The (0001) surface of Fe₃Pt in P6₃/mmc, hexagonal (6.4 Å film) was studied in PBEsol, where its workfunction equals 5.0 eV.
Within r2SCAN, the (101̄0) surface of La₃RhNi₂Sn₃ in P6̄2m, hexagonal (6.4 Å film) is found to have a workfunction of 2.6 eV.
The (110) surface of La2InGa in P4/mmm (8.0 Å film) was studied in PBEsol, where its workfunction equals 3.4 eV.
The (0001) surface of D019 MoIr₃ (4.4 Å film) was studied in mBEEF, where its workfunction equals 5.4 eV.
Within r²SCAN+SOC, the (10-10) surface of Pd6SiSb2 in P-62m (18.1 Å film) is found to have a workfunction of 4.7 eV.
Within HSE12s, the (101̄0) surface of Ti₃In₃Al₂ in P6̄2m, hexagonal (6.4 Å film) is found to have a workfunction of 3.8 eV.
Within PBEsol, the (100) surface of WSi in P4/nmm, tetragonal (11.0 Å film) is found to have a workfunction of 4.4 eV.
The (110) surface of MgYPt2 in P4/mmm (7.3 Å film) was studied in BLYP, where its workfunction equals 3.1 eV.